Simulation summary

Crystal, Symmetry, System, Method, Remark, Result
rutile TiO2 with 1 Mg for Ti and 1 O vacancy in 8 formula units, -, "lowest arrangement found, (101) film clamped to the lattice of SnO2, space group P1, the ideal rutile cell's axes, single domain at 0 K and fixed strain", DFT-LDA, "the same calculation in r2SCAN+rVV10 missed its lab check; for one orientation of the dopants; the cell is polar, so this may be a frozen ferroelectric's response; undoped rutile TiO2 comes out much too soft", isotropic average of the static dielectric tensor 94.1; out-of-plane static dielectric constant 108; static dielectric constant along a 71.4; ε_b(0) 63.0; static permittivity ε_c 148
gas-phase ion-pair dissociation e⁻ + TaHCl3 → TaCl3⁺ + H⁻ + e⁻, -, -, r²SCAN-D4//ωB97X-D3(BJ), not checked against measurements, thermochemical onset at 0 K 9.62 eV
hexagonal LaRhIn, #189, r2SCAN structure, LAK + Boltzmann transport with a constant mean free path, the same calculation in r2SCAN missed its lab check; a component's sign depends on the scattering that is assumed, weak-field ordinary Hall coefficient at 295 K with the magnetic field along the a axis -1.14 ×10⁻¹⁰ m³/C; low-field ordinary Hall coefficient R_H at 295 K for B ∥ c 1.50 ×10⁻¹⁰ m³/C; orientationally averaged weak-field ordinary Hall coefficient at 295 K -0.259 ×10⁻¹⁰ m³/C
"Si(111), with one H on each top Si atom", -, "ordered monolayer of the alkyne C14H26 (Si-H* + R-C≡CH → Si-CH=CHR*, R = dodecyl), 3.91 molecules per nm², 2 per cell", rev-vdW-DF2, this kind of calculation missed its lab check; such tilts were far too large, tail tilt ⟨θ⟩ from the surface normal 47 degrees